DFT results

Calculations on Nb2TiAlC2 in P6_3mc, no. 186 with GGA-PBEsol yield an elastic constant C33 of 319.8 GPa, an elastic constant C44 of 151.2 GPa, a Poisson's ratio (Voigt–Reuss–Hill average) of 0.202, a longitudinal wave velocity of the polycrystalline aggregate of 7.947 km s⁻¹, an isotropic aggregate VS of 4.856 km s⁻¹ and a θD^el of 678.4 K.